First-principles data

Calculations on the (11-20) surface of S1 Se1 Zn2 [R3m] (5.8 Å film) with RPBE (remark: doubtful: it includes the strain energy of another functional's geometry) yield a γ_surf of 0.23 J m-2.
With LDA (VWN), we obtain for the (111) surface of Co3Fe [Pm-3m] (8.0 Å film) (remark: doubtful: it includes the strain energy of another functional's geometry) a γ_surf of 2.74 J m-2.
Calculations on the (001) surface of rock-salt CsCl [Fm-3m] (13.8 Å film) with r2SCAN+D3(BJ) (remark: doubtful: it includes the strain energy of another functional's geometry) yield a γ_surf of 0.15 J m-2.
Calculations on the (110) surface of C1 Hf1 N1 Zr1 [P4/mmm] (4.6 Å film) with DFT (PBEsol) (remark: doubtful: it includes the strain energy of another functional's geometry) yield a γ_surf of 1.87 J m-2.
Calculations on the (110) surface of In1 K2 Tl1 [F-43m] (5.8 Å film) with DFT (PBEsol) yield a γ_surf of 0.24 J m-2.
Calculations on the (100) surface of Co2 Ni1 Si6 [I4/mmm] (3.8 Å film) with DFT (r2SCAN) (remark: doubtful: it includes the strain energy of another functional's geometry) yield a γ_surf of 1.72 J m-2.
Calculations on the (110) surface of C1 Ge1 Si2 [Pmn2_1] (12.7 Å film) with DFT (PBE) yield a γ_surf of 1.45 J m-2.
Calculations on the (001) surface of rock-salt SnSe [Fm-3m] (14.9 Å film) with PET-MAD-S 1.6 (machine-learned potential) yield a γ_surf of 0.23 J m-2.
Calculations on the (100) surface of Ge1 Ni1 Pt1 Si1 [Pmn2_1] (3.5 Å film) with PET-OMat-S (machine-learned potential) yield a γ_surf of 1.01 J m-2.
Calculations on the (0001) surface of hexagonal tantalum disilicide (8.7 Å film) with revPBE (remark: doubtful: it includes the strain energy of another functional's geometry) yield a γ_surf of 2.19 J m-2.
With DFT (PBE), we obtain for the (11-20) surface of As1 Ga1 In1 Sb1 [P3m1] (8.7 Å film) a γ_surf of 0.22 J m-2.
With PET-OMAD-S (machine-learned potential), we obtain for the (100) surface of Ca1 H4 Pb1 [Pmn2_1] (5.4 Å film) a γ_surf of 0.45 J m-2.
Calculations on the (100) surface of Si2 Ti1 Zr1 [Pmn2_1] (3.7 Å film) with DFT (PBE) yield a γ_surf of 1.88 J m-2.
With DFT (PBE), we obtain for the (001) surface of rock-salt ScN [Fm-3m] (11.2 Å film) a γ_surf of 1.17 J m-2.
With DFT (PBE), we obtain for the (11-20) surface of Al2 Fe4 Nb1 Ta1 [R-3m] (6.3 Å film) (remark: doubtful) a γ_surf of 2.71 J m-2.
Calculations on the (0001) surface of dhcp lanthanum [P6_3/mmc] (21.2 Å film) with CHGNet 0.3.0 (machine-learned potential) yield a γ_surf of 0.45 J m-2.
Calculations on the (11-20) surface of GaAlInP3 [P3m1] (7.9 Å film) with DFT (PBE) (remark: doubtful: it includes the strain energy of another functional's geometry) yield a γ_surf of 0.68 J m-2.
With SevenNet-0 (machine-learned potential), we obtain for the (11-20) surface of Ga1 In1 P1 Sb1 [P3m1] (6.3 Å film) a γ_surf of 0.27 J m-2.
With PET-MAD-S 1.6 (machine-learned potential), we obtain for the (11-20) surface of Li1 O2 V1 [R-3m] (8.3 Å film) a γ_surf of 1.28 J m-2.
With r2SCAN+SOC, we obtain for the (010) surface of Si4 Ta1 Ti1 [Amm2] (7.1 Å film) (remark: doubtful: it includes the strain energy of another functional's geometry) a γ_surf of 1.87 J m-2.
Calculations on the (100) surface of Cu2 Mo1 Ti1 [Pmn2_1] (8.8 Å film) with MACE-MPA-0 (machine-learned potential) yield a γ_surf of 1.70 J m-2.
With DFT (PBEsol), we obtain for the (11-20) surface of C1 N2 V2 Zr1 [P3m1] (9.1 Å film) a γ_surf of 2.32 J m-2.
With DFT-LDA, we obtain for the (11-20) surface of C2 Hf1 Nb1 [P-6m2] (9.6 Å film) (remark: doubtful: it includes the strain energy of another functional's geometry) a γ_surf of 3.93 J m-2.
Calculations on the (11-20) surface of WMoN2 [P3m1] (5.6 Å film) with SevenNet-l3i5 (machine-learned potential) yield a γ_surf of 1.92 J m-2.